DFT results

Within r2SCAN+rVV10, monoclinic AgI6Rb2Rh [C2/m] (no spin) is found to have a volume of 37.1 Å³/atom. Within rev-vdW-DF2, montroydite (HgO) [Pnma] is found to have a binding energy of chains of 186 meV/Å. tetragonal BiO8V2Y [I-4] was studied in r²SCAN, where its volume equals 12.2 Å³/atom. hexagonal Au2CdIn2 [P63/mmc] was studied in r²SCAN, where its volume equals 23.1 Å³/atom. monoclinic CdCsKPb [P21/m] (carriers: electrons) was studied in a thermal average over PBEsol's bands (fitted to HSE06's, with spin-orbit coupling), where its electrons' conductivity mass on HSE06's bands equals 0.689 mₑ. hexagonal Cu2S3Zn [P63/mmc] was studied in r²SCAN, where its volume equals 17.6 Å³/atom. Within a fit to the RPA's screening (on r2SCAN's bands), RbI2Cl [R3m] is found to have an inverse range of the screening of 1.16 Å⁻¹. Within G0W0@r2SCAN, trigonal GaSbSe [P3m1] (start: r²SCAN) is found to have a least direct gap by G0W0 from r2SCAN of 0.50 eV and an excess of the least direct gap over the band gap by G0W0 from r2SCAN of 0.00 eV.